Simulation summary

PBE+D3(BJ) gives NaGe2 [P-3m1] a formation energy of -0.1 eV/atom. DFT (LDA) gives Nb2Cd3Bi4 [P-43m] (remark: doubtful: it includes the strain energy of another functional's geometry) a formation energy of 0.5 eV/atom. SCAN gives Ba2ZrRuO6 [Fm-3m] (remark: doubtful: it includes the strain energy of another functional's geometry) a formation energy of -2.8 eV/atom. DFT-PBE predicts that hexagonal IrV3Dy2 [P63/mmc] has a formation energy of -0.1 eV/atom. MACE-MPA-0 (machine-learned potential) gives trigonal Al5InN5P [P3m1] a formation energy of -1.0 eV/atom. rVV10 predicts that tetragonal Ti2CS2 [I4/mmm] has a formation energy of -0.8 eV/atom. DFT (LDA) gives rhombohedral Al7P6As [R3m] a formation energy of -0.6 eV/atom. DFT-PBEsol gives CSi11 [P3m1] a formation energy of 0.2 eV/atom. AM05 gives orthorhombic GeSnSbCl [Amm2] a formation energy of -0.2 eV/atom. When La2O3 (A-type hexagonal, P-3m1) is measured, the formation enthalpy is -1793.7 kJ/mol, or -3.7181 eV/atom. DFT-r2SCAN predicts that hexagonal lanthanum sesquioxide [P6/mmm] has a formation energy of -3.5 eV/atom. DFT-PBE predicts that NbCr3Ni2C [Fd-3m] has a formation energy of 0.0 eV/atom. r²SCAN+SOC gives tetragonal ordered Sn0.5Ge0.25Si0.25 [P-4m2] a formation energy of 0.1 eV/atom. DFT (LDA) gives trigonal NbTiS3Se [P3m1] (remark: doubtful: it includes the strain energy of another functional's geometry) a formation energy of -1.3 eV/atom. PET-OMAD-S (machine-learned potential) gives tetragonal ZnPdW6 [P4/mmm] a formation energy of 0.2 eV/atom. DFT-r2SCAN gives orthorhombic Ti4Si3C [Fmmm] a formation energy of -0.1 eV/atom. SevenNet-0+D3(BJ) (machine-learned potential) gives AuBiAsCl [R3m] a formation energy of 0.0 eV/atom. MACE-MPA-0 (machine-learned potential) gives tetragonal Pd2CaP2 [I4/mmm] a formation energy of -0.8 eV/atom. LAK gives rhombohedral InTlZn4Sr2 [R-3m] (remark: doubtful: it includes the strain energy of another functional's geometry) a formation energy of -0.1 eV/atom. PET-OMAD-S (machine-learned potential) gives rhombohedral ordered In0.8Ga0.2Sb [R3m] a formation energy of -0.1 eV/atom. DFT-PBEsol gives rhombohedral lanthanum zinc titanate [R-3] a formation energy of -3.1 eV/atom. MACE-MPA-0+D3(BJ) (machine-learned potential) predicts that tetragonal ordered In0.75Ga0.25As0.5Sb0.5 [P-4m2] has a formation energy of -0.1 eV/atom. SevenNet-0+D3(BJ) (machine-learned potential) predicts that rhombohedral Zn7S4Se3 [R3m] (R3m-ordered, unlike-pair fraction 14%) has a formation energy of -0.8 eV/atom. PET-OMat-S (machine-learned potential) gives CoNi2Si6 [Cmcm] a formation energy of -0.4 eV/atom. In the lab, GeO2 (P42/mnm) shows a formation enthalpy of -580 kJ/mol (tetragonal, 298 K). r²SCAN+D3(BJ) gives rutile germanium(IV) oxide [P42/mnm] (initially in the rutile phase) (remark: doubtful: it includes the strain energy of another functional's geometry) a formation energy of -1.9 eV/atom. DFT-PBEsol gives tetragonal HfSnPb2O6 [P4mm] a formation energy of -2.0 eV/atom. DFT-PBEsol gives tetragonal La2ZnO4 [I4/mmm] a formation energy of -2.9 eV/atom. AM05 predicts that Pb2NbZrO6 [P4/mmm] (remark: doubtful: it includes the strain energy of another functional's geometry) has a formation energy of -2.2 eV/atom. DFT-PBE gives tetragonal ordered Zr0.5Hf0.5O2 [P4/mmm] a formation energy of -3.5 eV/atom. DFT-r2SCAN predicts that ZrSi4C2Ge3 [R3m] (remark: doubtful: it includes the strain energy of another functional's geometry) has a formation energy of 0.2 eV/atom. DFT-r2SCAN predicts that Bi3Sb5 [Cm] (Cm order with 42% unlike pairs) (remark: doubtful: it includes the strain energy of another functional's geometry) has a formation energy of 0.0 eV/atom. MACE-MPA-0 (machine-learned potential) gives monoclinic ordered Hf0.5Ti0.5Se2 [P21/m] a formation energy of -1.1 eV/atom. DFT-r2SCAN predicts that tetragonal SnHfO4 [P-4m2] (remark: doubtful: it includes the strain energy of another functional's geometry) has a formation energy of -2.8 eV/atom.